Formula	Symmetry	Case	Functional	Electron effective mass [m₀]
Ga3PO7	R3m	under biaxial strain of +3% in the (0001) plane, other dimensions fixed	DFT-PBE	0.30